DFT results

| compound | space group | functional | remark | E_f [eV per atom] |
|---|---|---|---|---|
| Zr8Pt2InGa5 | I4/mmm | HSE06 hybrid DFT | - | -0.7 |
| SnCs2Br2Cl2I2 | Fmmm | GGA-PBEsol | - | -1.4 |
| Ga2GeO5 | Cmcm | GGA-PBEsol | - | -1.8 |
| Sn3TaSSe7 | Pm | r2SCAN meta-GGA | doubtful: it includes the strain energy of another functional's geometry | -0.5 |